Calculated properties

An F atom (in F3S; bonded to S) of reacted SF4 (split into F3S (on O and Zr) and F (on Zr)) on pristine monoclinic ZrO2(-111) (at a coverage of 0.75/nm²) was studied in r2SCAN+rVV10 (remark: other products may be lower), where its interatomic distance between bonded F and S atoms equals 1.56 Å and its vertical distance above the highest heavy atom of the adsorbate-free surface equals 2.2 Å.
Within r2SCAN meta-GGA, a defect pair of sulfur on the oxygen site and interstitial fluorine (S_O–F_i) in alpha-quartz SiO2 in P3221 (defect charge +1, C1 point symmetry) is found to have a length of the defect's F-S bond of 1.623 Å and a total spin moment m_spin of 0 μ_B.